First-principles data

polar orthorhombic (Pca21) ZrO2 with Y on 3.12% of the cation sites and F on 1.56% of the anion sites, unstressed, a single quasi-random Zr31YO63F supercell, uniform P reversal in which polar and spacer layers trade places; r²SCAN+rVV10; mean anion travel with respect to the cation sublattice 0.569 angstrom; mean effective charge of an anion over its switching displacement -1.95 e
gas-phase dissociation Fe(C2Me2)(CO)3 → Fe(C2Me2)(CO)2 + CO, C2Me2: 2-butyne; ωB97M-V//ωB97X-D3(BJ) (remark: not checked against measurements; the double hybrid and the other functionals disagree); BDE(0 K) 1.06 eV
non-crystalline In–Ga–Zn oxide with [In]:[Ga]:[Zn] = 3:1:1, H atom (neighbours In at 1.84 Å (which has 5 O), In at 1.96 Å (4 O); nearest O at 2.79 and 2.80 Å) at an O vacancy holding one H (charge 0; as H on metal; the missing O was bonded to 3 In; nearest metals In at 2.0 Å, In at 2.1 Å, In at 2.1 Å, Ga at 3.5 Å and In at 3.8 Å); r2SCAN meta-GGA (remark: not checked against measurements; a learned potential made the glass; it may ionize in a larger cell; this form is never the stable one in HSE06); isotropic ¹H HFCC 102 MHz; smallest-magnitude eigenvalue of the ¹H hyperfine matrix 99.0 MHz; middle eigenvalue of the ¹H hyperfine matrix (ordered by magnitude) 101 MHz; ¹H HFCC (largest-magnitude principal component) 106 MHz
amorphous form of InGaZnO4, 24 Zn atoms, no defects, quench #5; r2SCAN meta-GGA (remark: not checked against measurements; a learned potential made the glass); one-sigma scatter of initial-state 1s BE shifts among Zn atoms 0.25 eV; initial-state min(EB) − ⟨EB⟩ for Zn 1s -0.52 eV; maximum initial-state Zn 1s binding-energy shift relative to the mean over these atoms 0.74 eV
amorphous Ta2O5 network, reaction Ta-O + H2 → Ta-H + H-O of one molecule with one Ta-O bond, breaking one 1.92 Å bond, chosen for its low saddle-point energy, between an attacked Ta with 5 O ligands and a leaving O linking 2 Ta at an angle of 132°; r²SCAN on r²SCAN+rVV10 geometries (remark: barely checked against measurements; a learned potential made the glass; probably about 0.2 eV too low, to judge by coupled cluster on molecules; the search is unsure in glasses with a metal; reducing the cations instead may be far more favourable; the attacked bond doesn't fully break); transition state energy ETS (referenced to the free gas and pristine glass) 1.13 eV; activation energy relative to the molecule's lowest-energy state next to the bond 0.89 eV
gas-phase dissociative ionization e⁻ + SiMe3F → SiMe3⁺ + F + 2 e⁻; PBE0-D3(BJ)//ωB97X-D3(BJ) (remark: not checked against measurements); Eth (thermochemical, 0 K) 12.84 eV
gas-phase reaction SiH2Br2 → SiBr2 + H2; PBE0-D3(BJ) (remark: the same calculation in ωB97M-V missed its lab check); ΔH^‡(298 K), single step 276.9 kJ mol⁻¹; entropy change from reactants to transition state at 298 K and 1 bar, one step 7 J/(mol K)
c-boron nitride, interstitial H atom; DD-RSH-CAM (remark: not checked against measurements); charge-state transition level (+/-) referenced to the VBM 4.44 eV; charge-state transition level (+/-) under the CBM 2.10 eV